Compound & Case & Functional & Remark & I$_{IR}$ per cell (E ⊥ surface) [km/mol] \\
\hline
α-cristobalite SiO$_{2}$(101) with a single-silanol density of 4.9 nm⁻² & band of the O-H stretch of weakly hydrogen-bonded OH bonded to Si (the 2nd highest in wavenumber of 3 such; one mode per cell) at the reacting site after the step Hf-O-H* + TiCl4 → Hf-O-TiCl3* + HCl (earlier: HfCl4 binds at O-H and loses Cl as HCl, then H2O replaces the grafted group's Cl with OH, releasing HCl (three times)), simulation cell of 1.6 nm² & rev-vdW-DF2 & not checked against measurements; the product may have lower forms & 120 \\